At the r2SCAN on HSE06 geometries level, the P_{Al} defect in α-aluminium oxide (charge +1, spin 1/2, about C3 symmetry, nucleus: O with 4 Al at 1.85 to 2.00 Å, 4.15 Å from the atom with the most spin, mean of 3 alike) (remark: this charge is never the stable one; in a test radical the isotropic part was over 25% off the all-electron value) shows an isotropic ¹⁷O hyperfine coupling a of -4.31 MHz and an axial ¹⁷O hyperfine coupling b (A∥ = a + 2b) of -0.60 MHz.

According to r2SCAN on HSE06 geometries, the In_{Hf} defect in baddeleyite-type hafnium dioxide (charge +1, spin 1, about C1 symmetry, nucleus: O with 3 Hf at 2.10 to 2.15 Å and 1 O at 2.32 Å, 5.04 Å from the atom with the most spin) (remark: a lower, rearranged state exists; in a test radical the isotropic part was over 25% off the all-electron value) has an isotropic ¹⁷O hyperfine coupling a of -31.2 MHz and an axial ¹⁷O hyperfine coupling b (A∥ = a + 2b) of -26.5 MHz.

At the r2SCAN on HSE06 geometries level, the Ge_{Si}-N_{O} complex in low quartz (silicon dioxide) (charge +1, spin 1, about C1 symmetry, nucleus: O with 1 Si at 1.63 Å and 1 Ge at 1.71 Å, 2.7 Å from the atom with the most spin) (remark: in a test radical the isotropic part was over 25% off the all-electron value) shows an isotropic ¹⁷O hyperfine coupling a of -8.96 MHz and an axial ¹⁷O hyperfine coupling b (A∥ = a + 2b) of -3.46 MHz.

At the PBEsol on HSE06 geometries level, the v_{Ga} defect in monoclinic gallia (charge -2, spin 1/2, on the Ga site with 4 O at a mean 1.84 Å, about Cs symmetry, nucleus: O with 2 Ga at 1.98 Å, with the most spin) (remark: the state is in doubt) shows an isotropic ¹⁷O hyperfine coupling a of -26.0 MHz, an axial ¹⁷O hyperfine coupling b (A∥ = a + 2b) of -109 MHz, a quadrupole coupling eQVzz/h of ¹⁷O of -10.8 MHz and a net spin on the atom (in its Voronoi cell) of 0.755 electrons.

According to PBEsol on HSE06 geometries, the O_{i}-O_{i} complex in monoclinic zirconium oxide (P21/c) (charge +1, spin 1/2, about C1 symmetry, nucleus: O with 1 O at 1.45 Å and 3 Zr at 2.19 to 2.30 Å, part of the defect, 4.73 Å from the atom with the most spin) has an isotropic ¹⁷O hyperfine coupling a of 0.05 MHz, an axial ¹⁷O hyperfine coupling b (A∥ = a + 2b) of -0.10 MHz, a quadrupole coupling eQVzz/h of ¹⁷O of -16.7 MHz and a net spin on the atom (in its Voronoi cell) of 0.000 electrons.

According to DD-PBE0 on HSE06 geometries, the H_{i} defect in rutile titania (charge 0, spin 1/2, about C1 symmetry, nucleus: O with 3 Ti at 1.89 to 2.05 Å, 2.05 Å from the atom with the most spin) has an isotropic ¹⁷O hyperfine coupling a of 2.93 MHz, an axial ¹⁷O hyperfine coupling b (A∥ = a + 2b) of -1.55 MHz and a net spin on the atom (in its Voronoi cell) of 0.013 electrons.

According to r2SCAN on HSE06 geometries, the Sn_{In}-v_{Ga} complex in InGaZnO4 (indium gallium zinc oxide) (P2/m) (Ga and Zn ordered in rows, charge -1, spin 1/2, on the In site with 6 O at a mean 2.19 Å, about C1 symmetry, nucleus: O with 2 Ga at 1.91 Å and 1 Zn at 1.99 Å, 2.59 Å from the atom with the most spin) (remark: in a test radical the isotropic part was over 25% off the all-electron value) has an isotropic ¹⁷O hyperfine coupling a of -7.75 MHz and an axial ¹⁷O hyperfine coupling b (A∥ = a + 2b) of -9.04 MHz.

According to PBEsol on HSE06 geometries, the Cu_{Zn}-v_{Zn} complex in ZnO (zinc(II) oxide) (charge -1, spin 1, about Cs symmetry, nucleus: O with 1 Cu at 1.91 Å and 3 Zn at 2.01 to 2.03 Å, 1.91 Å from the atom with the most spin, mean of 2 alike) has an isotropic ¹⁷O hyperfine coupling a of -17.6 MHz, an axial ¹⁷O hyperfine coupling b (A∥ = a + 2b) of -12.5 MHz, a quadrupole coupling eQVzz/h of ¹⁷O of -2.65 MHz and a net spin on the atom (in its Voronoi cell) of 0.171 electrons.

At the HSE06 hybrid DFT level, interstitial H in HfSiO4 (I41/amd) (charge 0, spin 1/2, about C2 symmetry, nucleus: O with 1 Si at 1.63 Å and 2 Hf at 2.12 to 2.26 Å, 2.49 Å from the atom with the most spin, mean of 2 alike) (remark: this charge is never the stable one) shows an isotropic ¹⁷O hyperfine coupling a of -5.85 MHz, an axial ¹⁷O hyperfine coupling b (A∥ = a + 2b) of -2.74 MHz, a net spin on the atom (in its Voronoi cell) of 0.014 electrons, a net s spin on the atom (in its PAW sphere) of 0.001 electrons and a net p spin on the atom (in its PAW sphere) of 0.011 electrons.

According to PBEsol on HSE06 geometries, the F_{O}-v_{Ge} complex in rutile germanium oxide (P42/mnm) (charge -2, spin 1/2, about Cs symmetry, nucleus: O with 2 Ge at 1.91 Å, with the most spin) has an isotropic ¹⁷O hyperfine coupling a of -19.4 MHz, an axial ¹⁷O hyperfine coupling b (A∥ = a + 2b) of -83.4 MHz, a quadrupole coupling eQVzz/h of ¹⁷O of -5.89 MHz and a net spin on the atom (in its Voronoi cell) of 0.567 electrons.

At the HSE06 hybrid DFT level, La on Zr's site in HfZrO4 (Pc) (polar orthorhombic phase, Hf and Zr in alternate (001) planes, charge +2, spin 3/2, about C1 symmetry, nucleus: O with 1 O at 2.09 Å, 2 Zr at 2.20 to 2.27 Å and 2 Hf at 2.21 to 2.32 Å, 6.37 Å from the atom with the most spin) (remark: a lower, rearranged state exists; the ground state is unsure; the defect's images may have set the spin's place) shows an isotropic ¹⁷O hyperfine coupling a of -23.4 MHz, an axial ¹⁷O hyperfine coupling b (A∥ = a + 2b) of -21.5 MHz, a quadrupole coupling eQVzz/h of ¹⁷O of -6.34 MHz, a field-gradient asymmetry η of 0.22, a net spin on the atom (in its Voronoi cell) of 0.394 electrons and a net s spin on the atom (in its PAW sphere) of 0.011 electrons.

At the PBEsol on HSE06 geometries level, the N_{O} defect in tetragonal rutile stannic oxide (charge +1, spin 1, about Cs symmetry, nucleus: O with 3 Sn at 2.07 to 2.08 Å, 2.73 Å from the atom with the most spin, mean of 2 alike) (remark: this charge is never the stable one) shows an isotropic ¹⁷O hyperfine coupling a of -3.38 MHz, an axial ¹⁷O hyperfine coupling b (A∥ = a + 2b) of -7.90 MHz, a quadrupole coupling eQVzz/h of ¹⁷O of 5.15 MHz and a net spin on the atom (in its Voronoi cell) of 0.094 electrons.